According to rev-vdW-DF2//r2SCAN+rVV10, the reaction [C2H5O]* + Ru(PhEt)(Et-chd) → [C2H5O]Ru(PhEt)* + Et-chd (Ru(PhEt)(Et-chd) = (1-ethyl-1,4-cyclohexadiene)(ethylbenzene)ruthenium) at a full inhibitor layer of ethanol (bound by EtOH → C2H5O* + ½ H2; 5.7 per nm²), less one molecule per cell, on bare Ru(0001) (1.57 nm² cell) (remark: not checked against measurements; from a constrained structure, not a true saddle; the true top may be higher) has an apparent activation energy relative to the separated reactants of 2.66 eV and an activation barrier relative to the adsorbed state of 3.22 eV.
At the optB88-vdW//r2SCAN+rVV10 level, the reaction [C4H9S]* + Mo(NtBu)2(NMe2)2 → NMe2* + [C4H9S]Mo(NtBu)2(NMe2) (Mo(NtBu)2(NMe2)2 = bis(tert-butylimido)bis(dimethylamido)molybdenum) at a full inhibitor layer of butanethiol (bound by BuSH → C4H9S* + ½ H2; 5.9 per nm²), less one molecule per cell, on Mo (110), bare (1.54 nm² cell) (remark: not checked against measurements; an inhibitor lifts off the surface, over an unknown barrier; from a constrained structure, not a true saddle) shows an apparent activation energy relative to the separated reactants of 5.09 eV.
At the rev-vdW-DF2//r2SCAN+rVV10 level, the reaction MoO2Cl2 → MoOCl2* + O* at a full inhibitor layer of pyridine (bound by pyridine → C5H4N* + H*; 3.8 per nm²) on bare C54-TiSi2(001) slab (1.57 nm² cell) (remark: not checked against measurements; a lower path may exist; the slab has a lower form; the top may be a constrained point on the way into the layer) shows an apparent activation energy relative to the separated reactants of -0.84 eV and a transition-state energy difference between the inhibited and uninhibited surfaces (inhibited − uninhibited, each at its best site) of 4.05 eV.
According to PBE0-D3(BJ) on r2SCAN+rVV10 geometries, the reaction Si-CH3 + H2S → Si-SH + CH4 of one molecule with one Si-CH3 bond in a-SiCN:H with 39 at.% H (modeled as Si36N22C28H54) (at one 1.88 Å bond picked for a low transition state, with the attacked Si bonded to 1 N and 3 C, and the leaving C to 3 H and 1 Si at angles of 106°, 112° and 116° to the bond) (remark: barely checked against measurements; the glass is a bond-switching model; probably about 0.2 eV too low, to judge by coupled cluster on molecules) has a transition-state energy relative to the gas-phase molecule and pristine glass of 1.54 eV and an activation energy E_a from the lowest-energy pre-reaction state at the bond of 1.97 eV.
According to rev-vdW-DF2//r2SCAN+rVV10, the reaction Ru(tmm)(CO)3 → Ru(tmm)(CO)3* (between the inhibitors; Ru(tmm)(CO)3 = tricarbonyl(trimethylenemethane)ruthenium) at a full inhibitor layer of ethanol (bound by EtOH → C2H5O* + ½ H2; 6.7 per nm²), less one molecule per cell, on W (110), bare (1.48 nm² cell) (remark: not checked against measurements; a structure isn't fully relaxed; the inhibitors move aside, over an unknown barrier; the reference layer relaxed to a lower form; the top may be a constrained point on the way into the layer) has an apparent activation energy relative to the separated reactants of 1.39 eV and an activation barrier relative to the adsorbed state of 1.63 eV.
According to rev-vdW-DF2//r2SCAN+rVV10, the reaction [C5H7O2]* + MoCl5 → Cl* + [C5H7O2]MoCl4* at a full inhibitor layer of acetylacetone (enol) (bound by Hacac + OH* → C5H7O2* + H2O; 2.0 per nm²) on amorphous TiO2 film surface with an areal OH density of 4.1/nm² (1.46 nm² cell) (remark: not checked against measurements; from a constrained structure, not a true saddle; one patch of a glass that a learned potential made; the constraint may raise the top) has an apparent activation energy relative to the separated reactants of -0.43 eV and an activation barrier relative to the adsorbed state of 0.31 eV.
At the optB88-vdW//r2SCAN+rVV10 level, the reaction N-H* + HfCp(NMe2)3 → N-Hf(C5H5)(NMe2)2* + HNMe2 (HfCp(NMe2)3 = (cyclopentadienyl)tris(dimethylamido)hafnium) at a full inhibitor layer of 2,2,6,6-tetramethyl-3,5-heptanedione (enol) (bound by Hthd + NH2* → C11H19O2* + NH3; 1.7 per nm²) on a-Si3N4 with an areal density of 4.3 per nm² for NH2 and 4.3 per nm² for NH (1.16 nm² cell) (remark: not checked against measurements; from a constrained structure, not a true saddle; its edge-sharing tetrahedra may be unusually reactive; one patch of a glass that a learned potential made; the slab has a lower form) shows an apparent activation energy relative to the separated reactants of 6.51 eV, an activation barrier relative to the adsorbed state of 7.53 eV and a transition-state energy difference between the inhibited and uninhibited surfaces (inhibited − uninhibited, each at its best site) of 7.13 eV.
According to rev-vdW-DF2//r2SCAN+rVV10, the reaction [C6H6N]* + Hf(MeCp)2Me2 → Me* + [C6H6N]Hf(MeCp)2Me (Hf(MeCp)2Me2 = dimethylbis(methylcyclopentadienyl)hafnium) at a full inhibitor layer of aniline (bound by aniline + OH* → C6H6N* + H2O; 4.2 per nm²), less one molecule per cell, on amorphous HfO2 film surface with an areal OH density of 6.7/nm² (1.19 nm² cell) (remark: not checked against measurements; from a constrained structure, not a true saddle; one patch of a glass that a learned potential made) has an apparent activation energy relative to the separated reactants of 1.15 eV and an activation barrier relative to the adsorbed state of 1.87 eV.
At the RPBE//r2SCAN+rVV10 level, the etch step (*O)3ZrF + HF(g) → (*O)2ZrF2···*OH (HF adding across the Zr-O back bond; Zr in place of the reacting Si atom) on SiO2(101) surface in the α-cristobalite phase with a silanol number of 4.9 OH/nm² (single silanols) (1.63 nm² cell) (remark: r2SCAN+rVV10 missed its lab check on barriers; a lower path may exist) shows an E_TS (relative to separated reactants) of -0.02 eV and a back-reaction barrier of 0.37 eV.
According to optB88-vdW//r2SCAN+rVV10, the reaction [C2H5O]* + MoOCl4 → Cl* + [C2H5O]MoOCl3 at a full inhibitor layer of ethanol (bound by EtOH → C2H5O* + ½ H2; 6.7 per nm²) on TiN (100), bare (1.78 nm² cell) (remark: not checked against measurements; from a constrained structure, not a true saddle) has an apparent activation energy relative to the separated reactants of 0.55 eV.
According to HSE06-D3(BJ)//r2SCAN+rVV10, the reaction O-H* + MoO2Cl2 → O-MoO2Cl* + HCl at a full inhibitor layer of acetylacetone (enol) (bound by Hacac + OH* → C5H7O2* + H2O; 3.6 per nm²), less one molecule per cell, on amorphous Al2O3 film surface with an areal OH density of 7.2/nm² (1.11 nm² cell) (remark: not checked against measurements; one patch of a glass that a learned potential made; the slab has a lower form; the top may be a constrained point on the way into the layer) has an apparent activation energy relative to the separated reactants of -0.22 eV.
At the rev-vdW-DF2//r2SCAN+rVV10 level, the reaction O-H* + MoO2Cl2 → O-MoO2Cl* + HCl on hydroxylated monoclinic ZrO2 (-111) surface with a bridging OH density of 4.5 nm⁻² (1.33 nm² cell) (remark: r2SCAN+rVV10 missed its lab check on barriers; a higher saddle may lie on the way; the saddle covers only part of the step) shows an apparent activation energy relative to the separated reactants of -1.71 eV.
At the rev-vdW-DF2 on r2SCAN+rVV10 geometries level, the reaction Si-O + NH3 → Si-NH2 + H-O of one molecule with one Si-O bond in organosilicate glass (SiCOH) with CH3/Si = 1 (Si22C22O33H66 model) (lowest found in a search over such bonds) (remark: barely checked against measurements; the glass is a bond-switching model; probably about 0.2 eV too low, to judge by coupled cluster on molecules) shows a transition-state energy relative to the gas-phase molecule and pristine glass of 0.83 eV.
According to r2SCAN+rVV10, the reaction Ru(tmm)(CO)3 → Ru(tmm)(CO)2* + CO (Ru(tmm)(CO)3 = tricarbonyl(trimethylenemethane)ruthenium) at a full inhibitor layer of butylphosphonic acid (bound by BuPO3H2 + OH* → PC4H10O3* + H2O; 5.6 per nm²), less one molecule per cell, on Cu2O(100) with 5.6 bridging OH per nm² (a model of copper's native oxide) (1.43 nm² cell) (remark: not checked against measurements; a structure isn't fully relaxed; a surface atom is drawn up, over an unknown barrier; from a constrained structure, not a true saddle; the reference layer relaxed to a lower form) has an apparent activation energy relative to the separated reactants of 2.93 eV, an activation barrier relative to the adsorbed state of 3.56 eV and a transition-state energy difference between the inhibited and uninhibited surfaces (inhibited − uninhibited, each at its best site) of 2.47 eV.
At the rev-vdW-DF2//r2SCAN+rVV10 level, the reaction HfCp(NMe2)3 → C11H22HfN3* + H* (by C-H scission; HfCp(NMe2)3 = (cyclopentadienyl)tris(dimethylamido)hafnium) at a full inhibitor layer of pyrrole (bound by pyrrole → C4H4N* + ½ H2; 4.0 per nm²), less one molecule per cell, on bare Cu(111) (1.48 nm² cell) (remark: not checked against measurements) shows an apparent activation energy relative to the separated reactants of -0.26 eV, an activation barrier relative to the adsorbed state of 0.70 eV and a transition-state energy difference between the inhibited and uninhibited surfaces (inhibited − uninhibited, each at its best site) of 0.08 eV.
At the r2SCAN on r2SCAN+rVV10 geometries level, the reaction Si-N + H2O → Si-OH + H-N of one molecule with one Si-N bond in amorphous SiOCN with 11% H (modelled as Si40O40N18C10H14) (at one 1.68 Å bond picked for a low transition state, with the attacked Si bonded to 3 O and 1 N, and the leaving N to 1 H and 2 Si at angles of 118° and 125° to the bond) (remark: barely checked against measurements; the glass is a bond-switching model; probably about 0.2 eV too low, to judge by coupled cluster on molecules; the attacked bond doesn't fully break) shows a transition-state energy relative to the gas-phase molecule and pristine glass of 0.33 eV and an activation energy E_a from the lowest-energy pre-reaction state at the bond of 0.80 eV.
According to optB88-vdW//r2SCAN+rVV10, the reaction Ru(EtCp)2 → Ru(EtCp)* + EtCp* (Ru(EtCp)2 = bis(ethylcyclopentadienyl)ruthenium) at a full inhibitor layer of bis(dimethylamino)dimethylsilane (bound by SiMe2(NMe2)2 → SiC6H17N2* + ½ H2; 0.7 per nm²) on Co (0001), bare (1.47 nm² cell) (remark: not checked against measurements; from a constrained structure, not a true saddle; the inhibitors move aside, over an unknown barrier) has an apparent activation energy relative to the separated reactants of -0.58 eV and a transition-state energy difference between the inhibited and uninhibited surfaces (inhibited − uninhibited, each at its best site) of -0.13 eV.
At the r2SCAN+rVV10 level, the reaction Si-CH3 + HCl → Si-Cl + CH4 of one molecule with one Si-CH3 bond in organosilicate glass (SiCOH) with CH3/Si = 2/3 (Si27C18O45H54 model) (at one 1.84 Å bond picked as typical, with the attacked Si bonded to 3 O and 1 C, and the leaving C to 3 H and 1 Si at angles of 111°, 111° and 111° to the bond) (remark: barely checked against measurements; the glass is a bond-switching model; probably about 0.2 eV too low, to judge by coupled cluster on molecules) shows a transition-state energy relative to the gas-phase molecule and pristine glass of 1.66 eV and an activation energy E_a from the lowest-energy pre-reaction state at the bond of 1.91 eV.
According to r2SCAN+rVV10, the reaction B-N + H2 → B-H + H-N of one molecule with one B-N bond in amorphous SiBCN with 8% H (modelled as Si28B24N54C8H10) (at one 1.46 Å bond picked for a low transition state, with the attacked B bonded to 1 N and 2 C, and the leaving N to 1 B and 2 Si at angles of 98° and 130° to the bond) (remark: barely checked against measurements; the glass is a bond-switching model; this glass's gap and easiest reactions may be those of defects; probably about 0.2 eV too low, to judge by coupled cluster on molecules; the attacked bond doesn't fully break) has a transition-state energy relative to the gas-phase molecule and pristine glass of 0.99 eV and an activation energy E_a from the lowest-energy pre-reaction state at the bond of 1.15 eV.
According to rev-vdW-DF2 on r2SCAN+rVV10 geometries, the reaction Si-CH3 + HF → Si-F + CH4 of one molecule with one Si-CH3 bond in amorphous SiC:H with a hydrogen content of 42 at.% (simulation cell Si40C44H60) (at one 1.88 Å bond picked as typical, with the attacked Si bonded to 1 H and 3 C, and the leaving C to 3 H and 1 Si at angles of 109°, 111° and 115° to the bond) (remark: barely checked against measurements; the glass is a bond-switching model; probably about 0.2 eV too low, to judge by coupled cluster on molecules) has a transition-state energy relative to the gas-phase molecule and pristine glass of 1.46 eV and an activation energy E_a from the lowest-energy pre-reaction state at the bond of 1.18 eV.